monoclinic-phase HfO₂ (-111), bare, then loaded with HBr at 6.9 per square nanometre, recoil ejection of HBr from the surface, kick along the outward normal to the group HBr as a whole, which has no covalent bonds to the surface and whose Br is outermost, 1.31 nm² cell at 0 K by r²SCAN (remark: not checked against measurements) -> ΔE for removal of neutral HBr to infinity (all atoms frozen) 0.36 eV
initially clean Si(100)-p(2×2) (asymmetric dimers) with 5.1 Br/nm² added, recoil ejection of SiBr from the surface, kick along the outward normal to the group SiBr as a whole, which has 3 Si-Si bonds to the surface and whose Si lies 2.10 Å below the highest atom, 1.18 nm² cell at 0 K by r²SCAN (remark: this method missed its lab check on differences between elements' cohesive energies) -> ΔE for removal of neutral SiBr to infinity (all atoms frozen) 6.10 eV